First-principles data

According to SCAN, Sn substituting for Si in YSi2 (space group P6/mmm) (1 in 16) (remark: doubtful: it includes the strain energy of another functional's geometry) has a substitution energy of 0.81 eV. According to r2SCAN, the point defect Au_Pd in GaHf4Pd (space group P4/mcc) (site fraction 1/4) has a substitution energy of 0.31 eV. According to TM, the point defect Cu_Ni in half-Heusler NiSbTi (site fraction 1/8) has a near-Fermi-level density of states (DOS, window half-width ≈ 0.4 eV) of 1.149 states/eV per atom. At the r2SCAN level, the (001) facet of Al3Mo5 (space group I4/mcm) (11.1 Å thick film) shows a surface energy σ of 2.45 J m-2. According to r2SCAN, the (100) surface of Mg2InBi (space group Pmmn) (8.0 Å film) has an average nearest-neighbor distance ⟨dNN⟩ of 3.103 Å, a film thickness (nucleus to nucleus) of 5.628 Å and a minimum nearest-neighbour distance of 3.086 Å. At the HSE06 level, the neutral point defect V_Lu in AlLu2NbO7 (space group Cm) (33-atom host supercell) shows a calculated largest energy gap near the Fermi level of 3.056 eV, a calculated energy separation between the highest filled and lowest empty states of 2.146 eV and a maximum local spin moment of 0.776 Bohr magnetons. According to BEEF-vdW, a slab cut parallel to the (010) plane of FePd5 (ca. 11 Å thick, outermost palladium exchanged for platinum) (remark: doubtful) has a near-Fermi-level density of states (DOS, window half-width ≈ 0.2 eV) of 0.918 states/eV per atom. According to vdW-DF2, the neutral point defect V_N (site 6 of 8) in AlGaIn6N8 (space group Pm) (32-atom host supercell) has a calculated largest energy gap near the Fermi level of 0.846 eV and a calculated energy separation between the highest filled and lowest empty states of 0.000 eV. According to r2SCAN+D3(BJ), the (110) surface of MgPd5Al4 (space group P4/mmm) (6.4 Å film) has a near-Fermi-level density of states (DOS, window half-width ≈ 0.2 eV) of 0.354 states/eV per atom. At the r2SCAN level, the neutral point defect F_i in Nb4O12V (space group P1) (34-atom host supercell) shows a total magnetic moment per cell of 1 Bohr magnetons and a maximum local spin moment of 0.798 Bohr magnetons. At the r2SCAN level, the (010) facet of Al5Ti6W (space group Cmmm) (18.5 Å thick film) shows a near-Fermi-level density of states (DOS, window half-width ≈ 0.2 eV) of 0.932 states/eV per atom. According to r2SCAN+D3(BJ)-ATM+SOC, Pt2STe3 (space group C2/m) (remark: doubtful: it includes the strain energy of another functional's geometry) has a formation enthalpy of -0.38 eV/atom.